Computed values

crystal  case  functional  remark  result
one Ir atom on free-standing pristine monolayer 1H-WS2  -  HSE06+rVV10 on r2SCAN+rVV10 geometries  not checked against measurements  E$_b$ for penetration through the sheet, from the landing site 3.54 eV
FSO$_3$H⁻(g, loosely bound complex) → SO$_2$(OH)(g) + F⁻(g)  parent molecule: fluorosulfonic acid  ωB97M-V//ωB97X-D3(BJ)  not checked against measurements  fragmentation energy at 0 K 3.34 eV